Within DFT (r2SCAN), a Ga atom (bonded to 4 O at 1.83 to 1.88 Å) (the higher in coupling of 2 such) in amorphous InGaZnO4 of low density (4.75 g/cm³) (defect-free, quenched sample 3) (remark: such values missed their lab check; a learned potential made the glass; the sign means little, as η is near 1) is found to have a nuclear quadrupole coupling constant C_Q of ⁷¹Ga of 16.8 MHz and an asymmetry parameter η of the electric field gradient tensor of 0.97.

Within HSE06 on r2SCAN geometries, a Ga atom (bonded to 4 O; 3.99 Å from the defect) at an O vacancy holding two H (charge 0; as two H on metals; the missing O was bonded to 1 In, 1 Ga and 2 Zn; nearest metals Zn at 1.7 Å, Ga at 1.9 Å, Zn at 2.3 Å, In at 2.4 Å and Zn at 3.5 Å) in amorphous 1:3:2 indium-gallium-zinc oxide (remark: such values missed their lab check; a learned potential made the glass) is found to have a nuclear quadrupole coupling constant C_Q of ⁷¹Ga of 19.4 MHz.

Within HSE06 on r2SCAN geometries, a Ga atom (bonded to 4 O at 1.84 to 2.00 Å) in amorphous In-Ga-Zn oxide (In:Ga:Zn = 1:2:1) (defect-free, quenched sample 2) (remark: such values missed their lab check; a learned potential made the glass) is found to have a nuclear quadrupole coupling constant C_Q of ⁷¹Ga of 26.2 MHz.

Within LAK on r2SCAN geometries, a Ga atom (bonded to 4 O; 3.70 Å from the defect) at an O vacancy (charge 0; the missing O was bonded to 1 In, 1 Ga and 1 Zn; nearest metals Ga at 1.5 Å, In at 1.9 Å, Zn at 2.5 Å, Ga at 3.4 Å and Zn at 3.5 Å) in amorphous In-Ga-Zn oxide (In:Ga:Zn = 2:1:1) (remark: such values missed their lab check; a learned potential made the glass; the sign means little, as η is near 1) is found to have a nuclear quadrupole coupling constant C_Q of ⁷¹Ga of -9.4 MHz.

Within LAK on r2SCAN geometries, a Ga atom (bonded to 4 O; 3.98 Å from the defect) at interstitial H (charge -1; as H on metal; nearest metals Ga at 1.6 Å, Ga at 2.2 Å, Ga at 2.5 Å, Ga at 2.6 Å and Ga at 3.2 Å) in Ga2O3 in the amorphous state (remark: such values missed their lab check; a learned potential made the glass; usually not the lowest form at this charge; includes a lasting rearrangement of the glass) is found to have a nuclear quadrupole coupling constant C_Q of ⁷¹Ga of 26.4 MHz.

Within LAK on r2SCAN geometries, a Ga atom (bonded to 4 O at 1.80 to 1.86 Å) (the higher in coupling of 2 such) in gallium zinc oxide (amorphous, 1 Ga per 1 Zn) (pristine, quenched model 1) (remark: such values missed their lab check; a learned potential made the glass; the sign means little, as η is near 1) is found to have a nuclear quadrupole coupling constant C_Q of ⁷¹Ga of 13.7 MHz.